First-principles data

Q: What does r2SCAN ΔSCF on r2SCAN+rVV10 geometries give for a surface Ti atom (bonded to 5 N, and to F of the adsorbate; level with the adsorbate-free surface's top heavy atom; one of 4 alike) beside intact adsorbed TiF4 on clean (100) surface of TiN (areal coverage of 0.86 per square nanometer) (remark: its lab check passed, but had no case like this)?
A: The Ti 2p3/2 BE shift from the substrate signal is 0.19 eV, the initial-state component of the Ti 2p3/2 binding energy shift with respect to the substrate line is 0.28 eV and the screening component of the substrate-referenced titanium 2p3/2 binding-energy shift is -0.09 eV.